Crystal  Space group  Method  Formation energy [eV per atom]  lab value
RbLiHgS2  I-4m2  r²SCAN  -1.02  -
monoclinic NiS3O9  Cc  r²SCAN+U  -1.33  -
rhombohedral Fe6CoGe  R-3m  r²SCAN  -0.08  -
RbSrCl3  Pm-3m  r²SCAN+rVV10  -2.60  -
orthorhombic SbTeBr  Pnma  r²SCAN+rVV10  -0.38  -
Fe7Si4O16  P21/c  r²SCAN+U  -2.25  -
trigonal Fe2Si (diiron silicide)  P-3m1  r²SCAN  -0.21  Fe2Si (phase not stated): formation enthalpy -77.9 kJ/mol
rhombohedral ZnNi4O8  R-3m  r²SCAN+U  -0.95  -
tetragonal Nb2S  P4/nmm  r²SCAN  -0.77  -
cubic CoPS (cobalt phosphosulphide)  P2_13  r²SCAN+rVV10  -0.63  -
monoclinic CsTa(PO4)2  C2/m  r²SCAN+rVV10  -2.71  -
tetragonal LaMg2H7  P4_12_12  r²SCAN  -0.43  -